Computed values

AgCu3Ni4O12 (space group Im-3, no. 204) / r2SCAN+U / real part ε_1 of the complex permittivity for 633 nm light -0.24 / absorptive part ε_2 of the complex permittivity for 633 nm light 7.5